{"compound": "Pt6MoNb", "space_group": "P-6m2", "method": "SevenNet-0 (machine-learned potential)", "elastic constant C44 [GPa]": 48.20, "Poisson's ratio (Hill average)": 0.404, "longitudinal speed of sound in a polycrystal [km/s]": 4.152, "transverse speed of sound in a polycrystal [km/s]": 1.665, "elastic Debye temperature [K]": 223.4}
{"compound": "Pt", "space_group": "Fm-3m", "method": "PBE", "elastic constant C44 [GPa]": 66.77, "experiment": "C44 = 76.5 GPa (single crystal, 300 K)"}
{"compound": "ordered InP0.5As0.5", "space_group": "P-4m2", "method": "LDA", "remark": "doubtful", "elastic constant C44 [GPa]": 38.28, "Poisson's ratio (Hill average)": 0.299, "Vickers hardness (empirical estimate) [GPa]": 4.370, "longitudinal speed of sound in a polycrystal [km/s]": 4.362, "transverse speed of sound in a polycrystal [km/s]": 2.335, "elastic Debye temperature [K]": 261.3}
{"compound": "GaAu3", "space_group": "Pm-3m", "method": "LDA", "elastic constant C44 [GPa]": 26.48, "Poisson's ratio (Hill average)": 0.450, "longitudinal speed of sound in a polycrystal [km/s]": 3.345, "transverse speed of sound in a polycrystal [km/s]": 1.008, "elastic Debye temperature [K]": 134.2}
{"compound": "PtPbSeTe", "space_group": "P4/mmm", "method": "PET-OMAD-S (machine-learned potential)", "elastic constant C44 [GPa]": 6.99, "Poisson's ratio (Hill average)": 0.361}
{"compound": "L12 AuCu3", "method": "PBEsol", "elastic constant C44 [GPa]": 80.13, "transverse speed of sound in a polycrystal [km/s]": 2.116, "elastic Debye temperature [K]": 302.8, "experiment": "C44 = 68 GPa (L1_2, single crystal, 298 K), Debye temperature = 285 K (calorimetric, low-temperature limit)"}
{"compound": "NiCoTa2Si2", "space_group": "R3m", "method": "PET-OMat-S (machine-learned potential)", "elastic constant C44 [GPa]": 94.50, "Poisson's ratio (Hill average)": 0.296, "longitudinal speed of sound in a polycrystal [km/s]": 5.662, "transverse speed of sound in a polycrystal [km/s]": 3.045, "elastic Debye temperature [K]": 410.8}
{"compound": "SnSi2Ge3", "space_group": "P3m1", "method": "GFN1-xTB (tight binding)", "elastic constant C44 [GPa]": 26.30, "Poisson's ratio (Hill average)": 0.308, "Vickers hardness (empirical estimate) [GPa]": 4.600, "longitudinal speed of sound in a polycrystal [km/s]": 4.986, "transverse speed of sound in a polycrystal [km/s]": 2.625, "elastic Debye temperature [K]": 300.5}